{"compound": "amorphous ternary oxide containing indium and gallium in a mole ratio of 1 to 2", "system": "In atom (bonded to 5 O at 2.03 to 2.29 Å), no defects, quench #1", "method": "HSE06 on r2SCAN geometries", "remark": "such values missed their lab check, which had only other elements; a learned potential made the glass", "quadrupole coupling C_Q of ¹¹⁵In [MHz]": 372}
{"compound": "InGaZnO4 in the amorphous state", "system": "In atom (bonded to 4 O; 3.70 Å from the defect) at an O vacancy holding one H (charge +1; as H on metal; the missing O was bonded to 2 In and 1 Ga; nearest metals Ga at 1.9 Å, In at 2.1 Å, In at 2.7 Å, In at 3.5 Å and In at 3.6 Å)", "method": "LAK on r2SCAN geometries", "remark": "such values missed their lab check, which had only other elements; a learned potential made the glass", "quadrupole coupling C_Q of ¹¹⁵In [MHz]": -138}
{"compound": "a-In–Ga–Zn–O with cation ratio In:Ga:Zn = 3:2:1", "system": "In atom (bonded to 5 O at 2.00 to 2.58 Å), no defects, quench #1", "method": "DFT (r2SCAN)", "remark": "such values missed their lab check, which had only other elements; a learned potential made the glass", "quadrupole coupling C_Q of ¹¹⁵In [MHz]": -340, "field-gradient asymmetry η": 0.23}
{"compound": "amorphous In-Ga-Zn oxide (In:Ga:Zn = 2:1:2)", "system": "In atom (bonded to 6 O; 3.02 Å from the defect) at interstitial H (charge -1; as a hydroxyl; nearest metals Ga at 2.4 Å, Zn at 2.4 Å, Zn at 2.6 Å, Zn at 2.7 Å and Zn at 2.9 Å)", "method": "LAK on r2SCAN geometries", "remark": "such values missed their lab check, which had only other elements; a learned potential made the glass; metals trap two of the electrons, and in HSE06 such forms are almost never as stable as charge +1; includes a lasting rearrangement of the glass; the sign means little, as η is near 1", "quadrupole coupling C_Q of ¹¹⁵In [MHz]": 100}
{"compound": "a-In–Ga–Zn–O with cation ratio In:Ga:Zn = 4:2:3", "system": "In atom (bonded to 6 O; 3.63 Å from the defect) at an O vacancy (charge +2; the missing O was bonded to 2 In, 1 Ga and 1 Zn; nearest metals Ga at 2.0 Å, In at 2.1 Å, In at 2.5 Å, Zn at 2.6 Å and Zn at 3.2 Å)", "method": "LAK on r2SCAN geometries", "remark": "such values missed their lab check, which had only other elements; a learned potential made the glass", "quadrupole coupling C_Q of ¹¹⁵In [MHz]": 158}
{"compound": "amorphous ternary oxide containing indium and zinc in a mole ratio of 1 to 1", "system": "In atom (bonded to 4 O and 1 H; to 5 O without the defect; 2.22 Å from the defect) at an O vacancy holding two H (charge 0; as two H on metals; the missing O was bonded to 4 In; nearest metals In at 2.1 Å, In at 2.2 Å, In at 2.2 Å, In at 2.3 Å and Zn at 3.5 Å)", "method": "DFT (r2SCAN)", "remark": "such values missed their lab check, which had only other elements; a learned potential made the glass", "quadrupole coupling C_Q of ¹¹⁵In [MHz]": -167, "field-gradient asymmetry η": 0.59}
{"compound": "amorphous In-Zn oxide (In:Zn = 5:1)", "system": "In atom (bonded to 5 O; to 6 O without the defect; 2.45 Å from the defect) at an O vacancy (charge 0; the missing O was bonded to 3 In; nearest metals In at 1.9 Å, In at 2.5 Å, In at 2.5 Å, In at 3.1 Å and In at 3.3 Å)", "method": "HSE06 on r2SCAN geometries", "remark": "such values missed their lab check, which had only other elements; a learned potential made the glass; it may ionize in a larger cell", "quadrupole coupling C_Q of ¹¹⁵In [MHz]": -250}
{"compound": "a-In–Ga–Zn–O with cation ratio In:Ga:Zn = 1:3:6", "system": "In atom (bonded to 5 O at 2.05 to 2.25 Å), no defects, quench #2", "method": "HSE06 on r2SCAN geometries", "remark": "such values missed their lab check, which had only other elements; a learned potential made the glass; the sign means little, as η is near 1", "quadrupole coupling C_Q of ¹¹⁵In [MHz]": -188}
{"compound": "amorphous In-Ga-Zn oxide (In:Ga:Zn = 5:1:6)", "system": "In atom (bonded to 5 O; 2.67 Å from the defect) at interstitial H (charge -1; as a hydroxyl; nearest metals In at 2.6 Å, In at 2.7 Å, In at 2.7 Å, Zn at 2.8 Å and Ga at 2.9 Å)", "method": "HSE06 on r2SCAN geometries", "remark": "such values missed their lab check, which had only other elements; a learned potential made the glass; metals trap two of the electrons, and in HSE06 such forms are almost never as stable as charge +1; includes a lasting rearrangement of the glass", "quadrupole coupling C_Q of ¹¹⁵In [MHz]": -198}
{"compound": "amorphous In-Ga-Zn oxide (In:Ga:Zn = 1:1:2)", "system": "In atom (bonded to 6 O; 3.74 Å from the defect) at an O vacancy holding one H (charge +1; as H on metal; the missing O was bonded to 1 In, 1 Ga and 2 Zn; nearest metals Zn at 2.0 Å, Zn at 2.0 Å, In at 2.2 Å, Ga at 2.5 Å and Zn at 3.4 Å)", "method": "LAK on r2SCAN geometries", "remark": "such values missed their lab check, which had only other elements; a learned potential made the glass", "quadrupole coupling C_Q of ¹¹⁵In [MHz]": 194}
{"compound": "amorphous In-Ga-Zn oxide (In:Ga:Zn = 2:1:1)", "system": "In atom (bonded to 6 O; 2.62 Å from the defect) at interstitial H (charge -1; as a hydroxyl; nearest metals In at 2.6 Å, Zn at 2.6 Å, In at 2.6 Å, In at 2.6 Å and Zn at 2.7 Å)", "method": "DFT (r2SCAN)", "remark": "such values missed their lab check, which had only other elements; a learned potential made the glass; it may ionize in a larger cell; metals trap two of the electrons, and in HSE06 such forms are almost never as stable as charge +1", "quadrupole coupling C_Q of ¹¹⁵In [MHz]": 186, "field-gradient asymmetry η": 0.89}
{"compound": "a-In–Ga–Zn–O with cation ratio In:Ga:Zn = 5:1:3", "system": "In atom (bonded to 5 O; to 6 O without the defect; 2.35 Å from the defect) at an O vacancy holding two H (charge +2; as one H on metal and a hydroxyl; the missing O was bonded to 3 In and 1 Ga; nearest metals Ga at 1.8 Å, In at 2.3 Å, In at 2.3 Å, In at 2.3 Å and In at 3.5 Å)", "method": "DFT (r2SCAN)", "remark": "such values missed their lab check, which had only other elements; a learned potential made the glass", "quadrupole coupling C_Q of ¹¹⁵In [MHz]": 152, "field-gradient asymmetry η": 0.34}
{"compound": "a-In–Ga–Zn–O with cation ratio In:Ga:Zn = 2:3:1", "system": "In atom (bonded to 6 O at 2.08 to 2.40 Å), no defects, quench #1", "method": "r2SCAN with semicore states", "remark": "such values missed their lab check, which had only other elements; a learned potential made the glass", "quadrupole coupling C_Q of ¹¹⁵In [MHz]": 357}
{"compound": "amorphous ternary oxide containing indium and gallium in a mole ratio of 1 to 1", "system": "In atom (bonded to 5 O at 2.05 to 2.22 Å), no defects, quench #4", "method": "LAK on r2SCAN geometries", "remark": "such values missed their lab check, which had only other elements; a learned potential made the glass", "quadrupole coupling C_Q of ¹¹⁵In [MHz]": 234}
{"compound": "a-In–Ga–Zn–O with cation ratio In:Ga:Zn = 2:2:1", "system": "In atom (bonded to 5 O and 1 H; to 5 O without the defect; 2.04 Å from the defect) at interstitial H (charge -1; as H on metal; nearest metals In at 1.9 Å, In at 2.0 Å, In at 2.2 Å, Zn at 2.9 Å and Ga at 3.2 Å)", "method": "HSE06 on r2SCAN geometries", "remark": "such values missed their lab check, which had only other elements; a learned potential made the glass; usually not the lowest form at this charge", "quadrupole coupling C_Q of ¹¹⁵In [MHz]": -359}
{"compound": "amorphous In-Ga oxide (In:Ga = 3:1)", "system": "In atom (neighbours O at 2.14, 2.20, 2.21, 2.33, 2.41 and 2.48 Å; H at 1.84 Å; nearest metal In at 3.33 Å; 1.84 Å from the defect) at interstitial H (charge -1; as H on metal; nearest metals In at 1.8 Å, In at 2.0 Å, Ga at 2.8 Å, In at 3.0 Å and Ga at 3.7 Å)", "method": "HSE06 on r2SCAN geometries", "remark": "such values missed their lab check, which had only other elements; a learned potential made the glass; usually not the lowest form at this charge", "quadrupole coupling C_Q of ¹¹⁵In [MHz]": 219, "field-gradient asymmetry η": 0.60}
{"compound": "a-In–Ga–Zn–O with cation ratio In:Ga:Zn = 1:1:4", "system": "In atom (bonded to 4 O; 3.52 Å from the defect) at an O vacancy (charge 0; the missing O was bonded to 1 In, 1 Ga and 1 Zn; nearest metals Ga at 1.4 Å, In at 1.8 Å, Zn at 2.5 Å, In at 3.5 Å and In at 3.5 Å)", "method": "LAK on r2SCAN geometries", "remark": "such values missed their lab check, which had only other elements; a learned potential made the glass", "quadrupole coupling C_Q of ¹¹⁵In [MHz]": 276}
{"compound": "amorphous ternary oxide containing indium and zinc in a mole ratio of 2 to 1", "system": "In atom (bonded to 5 O at 2.04 to 2.24 Å) (the higher in coupling of 2 such), no defects, quench #2", "method": "DFT (r2SCAN)", "remark": "such values missed their lab check, which had only other elements; a learned potential made the glass", "quadrupole coupling C_Q of ¹¹⁵In [MHz]": 179, "field-gradient asymmetry η": 0.68}
{"compound": "amorphous In-Ga-Zn oxide (In:Ga:Zn = 4:1:1)", "system": "In atom (bonded to 6 O at 2.14 to 2.30 Å) (the lower in coupling of 2 such), defect-free, quenched sample 4", "method": "HSE06 on r2SCAN geometries", "remark": "such values missed their lab check, which had only other elements; a learned potential made the glass; the sign means little, as η is near 1", "quadrupole coupling C_Q of ¹¹⁵In [MHz]": -105}
{"compound": "a-In–Ga–Zn–O with cation ratio In:Ga:Zn = 10:1:1", "system": "In atom (with a share of the trapped electrons; neighbours O at 2.16, 2.24, 2.26 and 2.28 Å; nearest metal In at 2.76 Å; 5.26 Å from the defect) at interstitial H (charge -1; as a hydroxyl; nearest metals Zn at 2.5 Å, In at 2.6 Å, In at 2.6 Å, In at 3.0 Å and In at 3.3 Å)", "method": "HSE06 on r2SCAN geometries", "remark": "such values missed their lab check, which had only other elements; a learned potential made the glass; it may ionize in a larger cell; metals trap two of the electrons, and in HSE06 such forms are almost never as stable as charge +1; the sign means little, as η is near 1", "quadrupole coupling C_Q of ¹¹⁵In [MHz]": -329, "field-gradient asymmetry η": 0.87}
{"compound": "a-In–Ga–Zn–O with cation ratio In:Ga:Zn = 3:1:1", "system": "In atom (bonded to 4 O and 1 H; to 5 O without the defect; 1.77 Å from the defect) at an O vacancy holding one H (charge -1; as H on metal; the missing O was bonded to 3 In; nearest metals In at 1.8 Å, In at 1.9 Å, In at 2.1 Å, Ga at 3.5 Å and In at 3.7 Å)", "method": "HSE06 on r2SCAN geometries", "remark": "such values missed their lab check, which had only other elements; a learned potential made the glass; it may ionize in a larger cell; metals trap two of the electrons, and in HSE06 such forms are almost never as stable as charge +1", "quadrupole coupling C_Q of ¹¹⁵In [MHz]": 84}
{"compound": "a-In–Ga–Zn–O with cation ratio In:Ga:Zn = 2:1:3", "system": "In atom (bonded to 5 O; to 6 O without the defect; 2.45 Å from the defect) at an O vacancy (charge 0; the missing O was bonded to 2 In, 1 Ga and 1 Zn; nearest metals Ga at 1.7 Å, In at 2.1 Å, In at 2.4 Å, Zn at 2.7 Å and Zn at 2.9 Å)", "method": "DFT (r2SCAN)", "remark": "such values missed their lab check, which had only other elements; a learned potential made the glass; it may ionize in a larger cell", "quadrupole coupling C_Q of ¹¹⁵In [MHz]": -253, "field-gradient asymmetry η": 0.78}
{"compound": "a-In–Ga–Zn–O with cation ratio In:Ga:Zn = 1:4:1", "system": "In atom (bonded to 6 O at 2.08 to 2.25 Å), no defects, quench #2", "method": "LAK on r2SCAN geometries", "remark": "such values missed their lab check, which had only other elements; a learned potential made the glass", "quadrupole coupling C_Q of ¹¹⁵In [MHz]": 151}
{"compound": "a-In–Ga–Zn–O with cation ratio In:Ga:Zn = 3:1:2", "system": "In atom (with a share of the trapped electrons; neighbours O at 2.27, 2.33 and 2.35 Å; nearest metal Zn at 3.32 Å; 1.66 Å from the defect) at an O vacancy (charge 0; the missing O was bonded to 2 In and 1 Ga; nearest metals In at 1.7 Å, In at 2.3 Å, Ga at 2.4 Å, Ga at 3.1 Å and Zn at 3.5 Å)", "method": "LAK on r2SCAN geometries", "remark": "such values missed their lab check, which had only other elements; a learned potential made the glass; it may ionize in a larger cell", "quadrupole coupling C_Q of ¹¹⁵In [MHz]": 109, "field-gradient asymmetry η": 0.65}